{"compound": "AlMe3 adsorbed on amorphous Si3N4 with 4.3 F and 4.3 NH per nm²", "system": "undissociated, 0.86 molecules/nm²", "method": "r2SCAN+rVV10", "remark": "one small patch, and a learned potential made the glass; the surface is metastable, as it has a lower form", "Bader charge on the adsorbate (net, positive for electron loss) [e]": 0.02, "E_vac(after adsorption) − E_vac(before adsorption) [eV]": 0.94}